Simulation summary

Compound, Space group, System, Functional, Remark, Result
Hf2AlN MAX phase, -, Co(i) defect, r2SCAN, -, binding energy of one added Co atom -0.38 eV; volume that one added Co atom takes up 5.8 Å³; change of the cell's net moment with one Co atom added 1.27 μB
Zr2Ti2GaC3, P63/mmc, Co(i) defect, r2SCAN, -, binding energy of one added Co atom -0.47 eV; volume that one added Co atom takes up 6.2 Å³; change of the cell's net moment with one Co atom added 1.75 μB
Cu7Ag, Pmmm, Co(i) defect, r2SCAN, "for that concentration alone, with the framework broken", binding energy of one added Co atom -2.07 eV
Ti4TaC4, I4/m, interstitial Co, r2SCAN, -, binding energy of one added Co atom -2.58 eV; volume that one added Co atom takes up 9.3 Å³; change of the cell's net moment with one Co atom added 0.00 μB
ThUCu4Si4, P4/mmm, Co(i) defect, r2SCAN, -, binding energy of one added Co atom -1.04 eV; volume that one added Co atom takes up 9.2 Å³; change of the cell's net moment with one Co atom added 1.06 μB
ThMg15, P-6m2, interstitial Co, r2SCAN, "for that concentration alone, with the framework broken", binding energy of one added Co atom -0.67 eV
MoRu7, P-6m2, Co(i) defect, r2SCAN, -, binding energy of one added Co atom -5.68 eV; volume that one added Co atom takes up 18.1 Å³; change of the cell's net moment with one Co atom added 0.00 μB